Crystal & Space group & Method & Result \\
\hline
Ga₅Mg₂ & #139 & DFT (r2SCAN) & Ga 4s contribution to N(E_F) in states per eV per Ga atom 0.044; Ga 4p contribution to N(E_F) in states per eV per Ga atom 0.25 \\
Al₁₀Ni₂La & #63 & DFT (r2SCAN) & La 5d contribution to N(E_F) in states per eV per La atom 0.76; La 4f contribution to N(E_F) in states per eV per La atom 0.22; Ni 3d contribution to N(E_F) in states per eV per Ni atom 0.54; Al 3p contribution to N(E_F) in states per eV per Al atom 0.25 \\